Calculated properties

formula & space group & case & method & result \\
\hline
Ba12Br5F19 & P-62m, #189 & - & r2SCAN meta-GGA & density 5.28 g/cm³; energy above competing phases 7 meV/atom; cohesive energy 5.20 eV/atom \\
Gd7Ti5O20 & Pmc21, #26 & - & r2SCAN meta-GGA & energy of formation -3.6 eV/atom \\
Ti3C2Bi2 & P-3m1, #164 & nonmagnetic calculation & r2SCAN+rVV10 & volume 17 Å³/atom \\
Li17Zr9N17 & P3m1, #156 & - & r2SCANh & theoretical band gap 1.6 eV \\